DFT results

r²SCAN run on H interstitial near the amorphous HfO2/amorphous InGaZnO4 interface, 5.4 Å into the amorphous InGaZnO4 from interface 2, bonded to 1 O at charge +1, bonded to 1 O at charge -1 (remark: one site in one model; one charge is only metastable; the glass itself may hold the carrier; the H stays a proton, with its electrons on the stack's own atoms; its depth differs with its charge; the same calculation in HSE06 missed its lab check) finished: Et − Ev (+1/-1), a-InGaZnO4 = 2.40 eV